First-principles data

Calculations on a nearest-neighbor Y_Hf–Y_Hf pair in ferroelectric orthorhombic HfO2 (charge -1, spin 1/2, about C1 symmetry, nucleus: Y with 7 O at 2.19 to 2.33 Å, part of the defect, 3.86 Å from the atom with the most spin) with PBEsol on HSE06 geometries (remark: this charge is never the stable one; the electron may be partly the host's own) yield an integrated spin magnetization in the atom's Voronoi volume of -0.001 electrons.